DFT results

cleavage of the Si-P bond of SiF3-PH2 by water in aqueous solution, with phosphorus-doped silicon represented by this cluster, in neat water with 3 additional explicit waters, associative route by ωB97M-V/SMD//B3LYP-D4 (remark: this method missed its lab check) => electronic energy of the fifth transition state relative to the separated reactants (Si-P breaks and H transfer) -70.7 kJ/mol, electronic energy of the product complex relative to the separated reactants -106.6 kJ/mol